Computed values

According to r2SCAN+rVV10, CO adsorbed on GaN(10-10) whose surface Ga and N atoms each bind a single F and a single H, respectively (coverage 1.01 per nm², intact) (remark: not checked against measurements) has an adsorption energy (negative if bound) of -0.29 eV.
At the RPBE//rev-vdW-DF2 level, Ru(CO)5 on H/Ru(0001) at an H precoverage of 7.5 atoms/nm² (1.59 nm² cell) (remark: the same calculation in rev-vdW-DF2 missed its lab check on clean surfaces; a ligand is bound by another atom than usual; it may split as it lands) shows an adsorption energy (negative if bound) of -1.88 eV.
According to RPBE//rev-vdW-DF2, Ir(Me-amd)(CO)2 adsorbed on Ir(111) precovered with 11.2 Al per nm² (1.61 nm² cell, Me-amd: N,N'-dimethylacetamidinate) (remark: the same calculation in rev-vdW-DF2 missed its lab check on clean surfaces; the surface itself rearranges; an adsorbed state may be short-lived; the search may have missed a lower arrangement of the layer) has an adsorption energy (negative if bound) of -2.03 eV.
At the rev-vdW-DF2 level, RhCl3 on the (100) surface of rhodium (remark: this method missed its lab check; a pose with a barely broken bond is lower; some starts fell apart, so it may be short-lived) shows an adsorption energy (negative if bound) of -5.17 eV and a formation energy (against Rh(s), HCl(g) and H2(g)) of -2.52 eV.
According to ωB97M-V//r2SCAN+rVV10, Mo(CO)6 on clean In0.5Ga0.5As(110) (coverage 0.69 per nm², intact) (remark: the same calculation in r2SCAN+rVV10 missed its lab check; the alloy is an ordered stand-in) has an adsorption energy (negative if bound) of -0.67 eV.
At the optB88-vdW//rev-vdW-DF2 level, Cu(Me-amd) adsorbed on Al-terminated θ-CuAl2(001) precovered with 6.2 C2H5 per nm² (1.46 nm² cell, Me-amd: N,N'-dimethylacetamidinate) (remark: the same calculation in rev-vdW-DF2 missed its lab check on clean surfaces; the surface itself rearranges; the layer rearranges into a higher form than its reference, and a lower one may exist; the layer has a lower arrangement that the search missed) shows an adsorption energy (negative if bound) of -2.70 eV.
At the RPBE//rev-vdW-DF2 level, SiH4 on Si-terminated tetragonal MoSi2(112) with 16.9 preadsorbed F atoms per nm² (1.24 nm² cell) (remark: the same calculation in rev-vdW-DF2 missed its lab check on clean surfaces; the surface itself rearranges; the layer has a lower arrangement that the search missed; may include a further rebuilding of the surface) shows an adsorption energy (negative if bound) of 0.13 eV and a change in adsorption energy from the clean surface (positive if weaker) of 0.02 eV.
According to rev-vdW-DF2, SiH2I2 on the Si-terminated PtSi(011) surface (axes b < a < c) with a precoverage of 5.1 F per nm² (1.58 nm² cell) (remark: this method missed its lab check on clean surfaces; it may split as it lands) has an adsorption energy (negative if bound) of -0.44 eV.
According to optB88-vdW//rev-vdW-DF2, Al(CH3)3 adsorbed on Al-terminated D023-ZrAl3(110) (remark: the same calculation in rev-vdW-DF2 missed its lab check; some starts fell apart, so it may be short-lived) has an adsorption energy (negative if bound) of -1.17 eV and a formation energy (against Al(s), CH4(g) and H2(g)) of 0.65 eV.
According to rev-vdW-DF2//r2SCAN+rVV10, AlHMe2 adsorbed on bare monoclinic ZrO2(-111) (coverage 0.75 per nm², intact) (remark: not checked against measurements; counts from the monomer, though the vapour can be largely dimers) has an adsorption energy (negative if bound) of -2.33 eV.
At the r2SCAN+rVV10//rev-vdW-DF2 level, CO adsorbed on Ru/Si-terminated CsCl-type RuSi(110) precovered with 6.2 CO per nm² (0.97 nm² cell) (remark: the same calculation in rev-vdW-DF2 missed its lab check on clean surfaces) shows an adsorption energy (negative if bound) of -1.54 eV and a change in adsorption energy from the clean surface (positive if weaker) of 0.33 eV.
At the optB88-vdW//rev-vdW-DF2 level, adsorbed Si2Cl6 on the Si-terminated (111) surface of C54-phase TiSi2 at a C6H6 precoverage of 1.7 nm⁻² (1.82 nm² cell) (remark: the same calculation in rev-vdW-DF2 missed its lab check on clean surfaces) shows an adsorption energy (negative if bound) of -0.99 eV.
At the r2SCAN+rVV10//rev-vdW-DF2 level, Co(Me-amd)2 adsorbed on Co/Si-terminated CoSi(100) precovered with 6.4 Cl per nm² (1.56 nm² cell, Me-amd: N,N'-dimethylacetamidinate) (remark: the same calculation in rev-vdW-DF2 missed its lab check on clean surfaces; the energy of spin polarization is rev-vdW-DF2's; the slab's lower magnetic state isn't used; may be bound too weakly, as this method favours another spin) shows an adsorption energy (negative if bound) of -2.94 eV and a change in adsorption energy from the clean surface (positive if weaker) of 2.04 eV.
According to optB88-vdW//rev-vdW-DF2, H2O on F/Mo(321) at an F precoverage of 10.8 atoms/nm² (1.11 nm² cell) (remark: the same calculation in rev-vdW-DF2 missed its lab check on clean surfaces) has an adsorption energy (negative if bound) of -0.49 eV.
At the HSE06-D3//r2SCAN+rVV10 level, CO adsorbed on α-cristobalite SiO2(101) with 4.9 Cl per nm² (coverage 0.61 per nm², intact) (remark: not checked against measurements) shows an adsorption energy (negative if bound) of -0.17 eV.
At the optB88-vdW//rev-vdW-DF2 level, CHCCHCHCHO on the (111) surface of platinum (remark: the same calculation in rev-vdW-DF2 missed its lab check) shows an adsorption energy (negative if bound) of -3.04 eV and a formation energy (against CH4(g), H2O(g) and H2(g)) of 5.90 eV.
At the optB88-vdW//rev-vdW-DF2 level, SiH4 adsorbed on the Si-terminated NiSi2(111) surface pre-covered by 9.5 Cl nm⁻² (1.15 nm² cell) (remark: the same calculation in rev-vdW-DF2 missed its lab check on clean surfaces; the surface itself rearranges) shows an adsorption energy (negative if bound) of -0.26 eV and a change in adsorption energy from the clean surface (positive if weaker) of 0.00 eV.
At the RPBE-D3//r2SCAN+rVV10 level, atomic N adsorbed on bare diamond(100), with symmetric dimers (2×1) (coverage 0.99 per nm²) (remark: the same calculation in r2SCAN+rVV10 missed its lab check) shows an adsorption energy (negative if bound) of -3.96 eV and an adsorption energy (against half a free N2 molecule) of 1.10 eV.
At the rev-vdW-DF2//r2SCAN+rVV10 level, nitrogen adatom on the clean NiO (100) surface (coverage 0.73 per nm²) (remark: not checked against measurements; no Hubbard U; a bond of the surface opens) shows an adsorption energy (negative if bound) of -3.85 eV and an adsorption energy (against half a free N2 molecule) of 1.30 eV.
According to RPBE-D3//r2SCAN+rVV10, HBr adsorbed on H-terminated Ge(111), with one H on each top Ge atom (coverage 0.80 per nm², intact) (remark: not checked against measurements) has an adsorption energy (negative if bound) of -0.17 eV.
At the r2SCAN+rVV10//rev-vdW-DF2 level, H2 on Al-terminated Al3Ti(110) with 17.1 preadsorbed Al atoms per nm² (1.4 nm² cell) (remark: the same calculation in rev-vdW-DF2 missed its lab check on clean surfaces) shows an adsorption energy (negative if bound) of -0.03 eV and a change in adsorption energy from the clean surface (positive if weaker) of 0.01 eV.
According to r2SCAN+rVV10//rev-vdW-DF2, Ru(EtCp)2 adsorbed on Al-terminated RuAl(100) precovered with 2.5 CH3 per nm² (1.61 nm² cell) (remark: the same calculation in rev-vdW-DF2 missed its lab check on clean surfaces) has an adsorption energy (negative if bound) of -1.13 eV and a change in adsorption energy from the clean surface (positive if weaker) of -0.34 eV.
At the r2SCAN+rVV10 level, Ti(OMe)4 adsorbed on bare monoclinic HfO2(-111) (coverage 0.76 per nm², intact) (remark: not checked against measurements; counts from the monomer, though the vapour can be largely dimers) shows an adsorption energy (negative if bound) of -3.92 eV.
According to ωB97M-V//r2SCAN+rVV10, SiH3(NiPr2) adsorbed on fluorinated bixbyite Y2O3(111), with 3.1 bridging F per nm² (coverage 0.52 per nm², intact) (remark: not checked against measurements) has an adsorption energy (negative if bound) of -1.40 eV.